DFT results

| Formula | Space group | Case | Functional | Remark | Result |
|---|---|---|---|---|---|
| Mo4Cr5 | I4/mmm | neutral Mo vacancy, 27-atom cell | GGA-PBEsol | - | mean density of states in a window of roughly ±0.4 eV centred on E_F 0.834 states/eV per atom |
| NSnZr3 | Cmcm, no. 63 | P-on-N substitution (PN), 1 of 6 replaced | r²SCAN | - | substitution energy E_sub 1.24 eV |
| Ag8SbP2 | C2/m | - | PET-MAD-S 1.6 (machine-learned potential) | - | formation energy from the elements 0.13 eV per atom |
| Al8LaMg3 | P3, no. 143 | neutral Mg-on-Al antisite defect (MgAl) (site 1 of 4), 36-atom supercell, elemental reference states | HSE | doubtful: it includes the strain energy of another functional's geometry | defect formation enthalpy ΔH_f 0.27 eV |